r2SCAN predicts that orthorhombic MoAu (Pmmn, #59) has a volume of 17 Å³/atom.

r2SCAN predicts that MgLa2GaN (P4/mmm) has a volume of 23 Å³/atom.

PBE0 predicts that rhombohedral InGaS2 (R3m, #160) (-3% biaxial strain parallel to (0001)) has a calculated band gap of 3.2 eV.

PBEsol gives rhombohedral BaSrNBr (R3m, #160) (remark: without LO-TO splitting) a highest zone-center phonon frequency of 371 cm-1.

r2SCAN gives orthorhombic GeSiO4 (Cmmm, #65) (-3% biaxial (001) strain at constant perpendicular cell length) a calculated band gap of 4.8 eV.

r2SCAN predicts that Y2C electride (R-3m, #166) ([11-20], [1-100] shear strain component = +4.5%) has a lowest optical phonon at the zone centre (negative if imaginary) of 128.2 cm⁻¹.

mBEEF predicts that cubic Ta2TiIr (Fm-3m, #225) has a density of states within about 0.2 eV of the Fermi level of 0.640 states/eV per atom and a mean Fermi velocity of 4.211 10⁵ m/s.

LDA gives orthorhombic BaMg2O3 (Immm, #71) a calculated smallest direct gap of 3.296 eV.

OFR2 gives Ta3Ge2Si4 (C222) (remark: doubtful: it includes the strain energy of another functional's geometry) a formation energy of -0.4 eV/atom.

HSE06 predicts that BeCu2Cl4 (I-42m) (at 4 GPa) (remark: without LO-TO splitting) has a highest zone-center phonon frequency of 574 cm-1.

r2SCAN gives triclinic Ca4SnN4 (P-1, #2) (remark: without LO-TO splitting) a highest zone-center phonon frequency of 632 cm-1.

LDA predicts that cubic MnIrCoPb (F-43m, #216) (external pressure of 12 GPa) has a density of states within about 0.2 eV of the Fermi level of 0.419 states/eV per atom, a mean Fermi velocity of 4.354 10⁵ m/s, a spin polarisation near the Fermi level of 20.50 % and a largest spin moment on one atom of 3.298 μB.